Within HSE, Fe2As2O7 [C2/m] (remark: doubtful: it relaxed to a cell whose proportions differ from the given one's by over 8%) is found to have a calculated energy gap of 2.08 eV. Within GGA-PBEsol, hexagonal Ni₃Ge [P6₃/mmc, No. 194] is found to have a calculated energy gap of 0.00 eV. PtGe2 [Pnnm] (+3.6% uniaxial strain along [001]) was studied in HSE, where its calculated energy gap equals 0.00 eV. In experiments on unstrained PtGe2 (Pnnm), the band gap is 0 eV (metallic, no gap). Within HISS, trigonal As₂GaN₃ [P3m1, No. 156] (remark: doubtful: it relaxed to a cell whose proportions differ from the given one's by over 8%) is found to have a calculated energy gap of 1.23 eV. Within r²SCAN, hexagonal YAuP [P-6m2, No. 187] is found to have a calculated energy gap of 0.00 eV. triclinic AgTeO [P1, No. 1] (-3% (001) biaxial strain) was studied in GGA-PBEsol (remark: doubtful: the gap is so narrow that the bands may be crossed or inverted), where its calculated energy gap equals 0.08 eV. monoclinic In₂GaPSb₂ [Cm, No. 8] was studied in HSE, where its calculated energy gap equals 0.59 eV. Within N12, rhombohedral HgInPSe [R3m, No. 160] (remark: doubtful: the gap is so narrow that the bands may be crossed or inverted) is found to have a calculated energy gap of 0.02 eV.